Simulation summary

According to DFT-r2SCAN, GaPd<sub>9</sub>Sn<sub>2</sub> in #123 has a mean atoms-in-molecules (AIM) basin volume for Pd of 16.0 Å³, a mean atoms-in-molecules (AIM) basin volume for Ga of 12.2 Å³ and a mean atoms-in-molecules (AIM) basin volume for Sn of 15.4 Å³.
At the r2SCAN+rVV10 level, GeIn<sub>4</sub>PoSb<sub>2</sub> in #121 shows a mean atoms-in-molecules (AIM) basin volume for In of 27.8 Å³, a mean atoms-in-molecules (AIM) basin volume for Ge of 30.9 Å³, a mean atoms-in-molecules (AIM) basin volume for Sb of 41.8 Å³ and a mean atoms-in-molecules (AIM) basin volume for Po of 47.6 Å³.
At the r2SCAN+rVV10 level, Bi<sub>3</sub>S<sub>6</sub>Y in #11 shows a mean atoms-in-molecules (AIM) basin volume for Y of 14.7 Å³, a mean atoms-in-molecules (AIM) basin volume for Bi of 22.8 Å³ and a mean atoms-in-molecules (AIM) basin volume for S of 27.9 Å³.
According to r2SCAN+rVV10, HgTeI in C2/m has a mean atoms-in-molecules (AIM) basin volume for Hg of 27.9 Å³, a mean atoms-in-molecules (AIM) basin volume for Te of 37.0 Å³ and a mean atoms-in-molecules (AIM) basin volume for I of 45.2 Å³.
According to r2SCAN+rVV10, LiGa(NH2)4 in P21 has a mean atoms-in-molecules (AIM) basin volume for Li of 3.2 Å³, a mean atoms-in-molecules (AIM) basin volume for Ga of 10.4 Å³, a mean atoms-in-molecules (AIM) basin volume for N of 17.9 Å³ and a mean atoms-in-molecules (AIM) basin volume for H of 4.2 Å³.
At the DFT-r2SCAN level, Fe<sub>19</sub>GaN<sub>5</sub> in #83 shows a mean atoms-in-molecules (AIM) basin volume for Fe of 11.4 Å³, a mean atoms-in-molecules (AIM) basin volume for Ga of 14.5 Å³ and a mean atoms-in-molecules (AIM) basin volume for N of 8.3 Å³.
At the DFT-r2SCAN level, CaPt<sub>2</sub>ScZr in #119 shows a mean atoms-in-molecules (AIM) basin volume for Ca of 15.3 Å³, a mean atoms-in-molecules (AIM) basin volume for Sc of 11.8 Å³, a mean atoms-in-molecules (AIM) basin volume for Zr of 16.6 Å³ and a mean atoms-in-molecules (AIM) basin volume for Pt of 35.0 Å³.
According to DFT-r2SCAN, AuHfZn in #187 has a mean atoms-in-molecules (AIM) basin volume for Hf of 14.6 Å³, a mean atoms-in-molecules (AIM) basin volume for Au of 22.6 Å³ and a mean atoms-in-molecules (AIM) basin volume for Zn of 15.0 Å³.